{"compound": "AgSrTe3V", "space_group": "P21/m", "method": "r2SCAN+rVV10", "intraband plasma frequency [eV]": 1.11, "RMS Fermi velocity [×10⁵ m/s]": 1.50, "resistivity–mean free path product (ρλ) [×10⁻¹⁶ Ω m²]": 65.1, "minimum unscreened plasma frequency [eV]": 0.81, "largest principal plasma frequency [eV]": 1.34, "ρ × λ (best axis) [×10⁻¹⁶ Ω m²]": 46.7}
{"compound": "orthorhombic NiO4Pr2", "space_group": "Cmce", "method": "r2SCAN+U", "remark": "4f levels left out; 4f moments left out", "slope of E_g versus pressure [meV/GPa]": -70.4, "theoretical hydrostatic deformation potential of the gap (dE_g/dlnV) [eV]": 10.4, "theoretical change in the smallest direct energy gap per unit volumetric strain [eV]": 8.91, "slope of ln(magnetic moment) vs. ln(volume)": 0.09, "bulk modulus (K) [GPa]": 147}
{"compound": "Sr2Pt4Sb3As", "space_group": "P-4m2", "method": "r²SCAN", "optical reflectivity R at 450 nm [%]": 34, "optical reflectivity R at 550 nm [%]": 50, "optical reflectivity R at 633 nm [%]": 52, "optical reflectivity R at 650 nm [%]": 53}
{"compound": "CeKPb2Se4", "space_group": "P2/m", "method": "r2SCAN+rVV10", "modulus of the Ce atomic spin moment with SO coupling [μB]": 0.97}
{"compound": "C16H14Br2N2", "space_group": "P21/c", "method": "r2SCAN+rVV10", "electron density-of-states effective mass [m₀]": 12, "N_C (300 K) [cm⁻³]": 1.1e+21, "gap to the next-higher conduction band [eV]": 0.00, "effective mass (holes) [m₀]": 2.6, "hole DOS mass m_dh [m₀]": 2.7, "N_v at 300 K [cm⁻³]": 1.1e+20}
{"compound": "Pt13Cu3", "space_group": "Amm2", "method": "r²SCAN", "mean Pt Bader volume [Å^3]": 15.7, "mean Cu Bader volume [Å^3]": 10.2}
{"compound": "Zr2NiIr3Si4", "space_group": "P-4m2", "method": "r²SCAN", "bulk resistivity times mean free path along the axis where the product is largest [×10⁻¹⁶ Ω m²]": 22.3}
{"compound": "GaNi", "space_group": "P6/mmm", "method": "r²SCAN", "optical reflectivity R at 450 nm [%]": 52, "optical reflectivity R at 550 nm [%]": 60, "optical reflectivity R at 633 nm [%]": 65, "optical reflectivity R at 650 nm [%]": 65}
{"compound": "Cl6K2NaSm", "space_group": "P21/c", "method": "r2SCAN+rVV10", "remark": "4f levels left out", "E_above_hull [meV atom⁻¹]": 33, "density [g/cm3]": 2.75}
{"compound": "Ce2Cl12Rb5", "space_group": "C2/m", "method": "r2SCAN+U", "shortest Ce–Cl distance [Å]": 2.73, "shortest Rb–Cl distance [Å]": 3.18}
{"compound": "HoPt2Si", "space_group": "Pnma", "method": "r²SCAN", "average interband ε₂ between 800 and 2500 nm": 24}
{"compound": "C3H5N7O7", "space_group": "Pc", "method": "r2SCAN with spin–orbit coupling", "valence-band spin-splitting energy [meV]": 1, "spin-orbit-induced spin splitting in the conduction band [meV]": 0.00}
{"compound": "Al2Cu3O18Se6", "space_group": "P21/c", "method": "r2SCAN shifted to the HSE06 gap", "long-wavelength index of refraction": 1.90, "high-frequency dielectric constant ε_∞": 3.61, "index of refraction at 589 nm": 1.95, "long-wavelength birefringence": 0.056, "birefringence value (Δn) at λ = 589 nm": 0.047, "Abbe number V_d": 20}
{"compound": "La5Zn2Ga", "space_group": "I4/mcm", "method": "r²SCAN", "μ_0M_s [T]": 0.060, "DOS spin polarization at E_F [%]": -1}
{"compound": "B2Ca2GaRh5", "space_group": "P4/mbm", "method": "r²SCAN", "DOS(E_F) [per eV per atom]": 0.28}
{"compound": "FLa8P3Se4", "space_group": "R-3m", "method": "r2SCAN+rVV10", "interband imaginary permittivity ε″ at 0.5 eV": 65, "interband imaginary permittivity ε″ at 0.75 eV": 18, "interband imaginary permittivity ε″ at 1 eV": 6.5, "interband imaginary permittivity ε″ at 1.25 eV": 4.1, "interband imaginary permittivity ε″ at 1.5 eV": 2.8, "interband imaginary permittivity ε″ at 2 eV": 1.6}
{"compound": "K2Se2TeZr", "space_group": "Cmcm", "method": "r2SCAN+rVV10", "V_zz(K) [×10²¹ V/m²]": -1.24, "EFG asymmetry parameter η at the K site": 0.97, "K NQCC (absolute value) [MHz]": 1.81, "K NQR frequency ν_NQR (highest line) [MHz]": 1.04, "V_zz(Zr) [×10²¹ V/m²]": 5.66, "EFG asymmetry parameter η at the Zr site": 0.52}
{"compound": "NaCdF4", "space_group": "P21/c", "method": "r²SCAN", "E_above_hull [meV atom⁻¹]": 61, "cohesive energy of the solid [eV/atom]": 3.12, "density [g/cm3]": 3.98}
{"compound": "CuInS4Si", "space_group": "I-4", "method": "r²SCAN", "slope of E_g versus pressure [meV/GPa]": 111, "theoretical hydrostatic deformation potential of the gap (dE_g/dlnV) [eV]": -5.20, "theoretical change in the smallest direct energy gap per unit volumetric strain [eV]": -3.54, "bulk modulus (K) [GPa]": 46.9}
{"compound": "As3S2Sc6Se", "space_group": "C2/m", "method": "r²SCAN", "number of 4p electrons per selenium atom in filled states": 4.8, "E_F-referenced center of mass of the occupied Se 4p partial DOS [eV]": -5.01, "number of 3p electrons per sulfur atom in filled states": 4.8, "E_F-referenced center of mass of the occupied S 3p partial DOS [eV]": -5.36}
{"compound": "CeLiOSb", "space_group": "P4/nmm", "method": "HSE", "theoretical energy band gap [eV]": 0.00}
{"compound": "Fr2I6Mo", "space_group": "Fm-3m", "method": "r2SCAN+U+rVV10", "formation enthalpy [eV/atom]": -0.98}
{"compound": "Zr3GeN", "space_group": "Cmcm", "method": "r²SCAN", "CIELAB lightness L*": 74, "color coordinate a*": 1, "b* value": 2, "colour coordinate C* (CIELAB)": 2}
{"compound": "LaNiAs2", "space_group": "I-4m2", "method": "r²SCAN", "volume per atom [Å³ per atom]": 20.5}
{"compound": "Pt5Rh6Ru", "space_group": "Immm", "method": "r²SCAN", "optical reflectivity R at 450 nm [%]": 76, "optical reflectivity R at 550 nm [%]": 79, "optical reflectivity R at 633 nm [%]": 81, "optical reflectivity R at 650 nm [%]": 81}
{"compound": "Li2InBr3", "space_group": "P-4m2", "method": "r2SCAN+rVV10", "V_zz(Li) [×10²¹ V/m²]": 0.01, "EFG asymmetry parameter η at the Li site": 0.91, "Li NQCC (absolute value) [MHz]": 0.0094, "Li NQR frequency ν_NQR (highest line) [MHz]": 0.0053, "V_zz(In) [×10²¹ V/m²]": 0.136, "EFG asymmetry parameter η at the In site": 0.00}
{"compound": "AlCdInSe3Te", "space_group": "P1", "method": "r2SCAN+rVV10 shifted to the HSE06 gap", "RI at 589 nm (vibration direction 54° from a)": 2.80, "refractive index at 589 nm for light polarized at 38° to b": 2.85, "refractive index at 589 nm at 34° to the c axis": 2.99}
{"compound": "C2GaPTa4", "space_group": "P-6m2", "method": "r²SCAN", "DOS(E_F) [per eV per atom]": 0.31}
{"compound": "CuP2Sr", "space_group": "Fmm2", "method": "r²SCAN", "formation enthalpy [eV/atom]": -0.69}
{"compound": "AuPdTi2", "space_group": "P4/mmm", "method": "r²SCAN", "intraband plasma frequency [eV]": 4.83, "RMS Fermi velocity [×10⁵ m/s]": 4.18, "resistivity–mean free path product (ρλ) [×10⁻¹⁶ Ω m²]": 9.24, "minimum unscreened plasma frequency [eV]": 4.72, "largest principal plasma frequency [eV]": 5.06, "ρ × λ (best axis) [×10⁻¹⁶ Ω m²]": 9.17}
{"compound": "Bi5SbSr8", "space_group": "I-4", "method": "r2SCAN+rVV10", "V_zz(Sb) [×10²¹ V/m²]": 5.17, "EFG asymmetry parameter η at the Sb site": 0.00, "Sb NQCC (absolute value) [MHz]": 67.9, "Sb NQR frequency ν_NQR (highest line) [MHz]": 20.4}
{"compound": "Mg5Rh", "space_group": "C2/m", "method": "r²SCAN", "single-crystal elastic constant C46 [GPa]": -6.7}